{"compound": "CdTe", "system": "Cl atom occupying a Te lattice site adjacent to H in an interstitial position (Cl_Te–Hᵢ), charge 0, atom: Cd with 1 H at 1.87 Å, 3 Te at 2.84 to 2.97 Å and 1 Cl at 3.50 Å, 1.9 Å from the defect", "method": "r²SCAN ΔSCF", "remark": "such values missed their lab check, which had only other elements", "Cd 3d BE shift vs. pristine crystal [eV]": -0.04, "initial-state term of ΔEB(Cd 3d) (defective minus perfect crystal) [eV]": -0.07, "core-hole screening component of the cadmium 3d XPS chemical shift vs. the defect-free crystal [eV]": 0.03}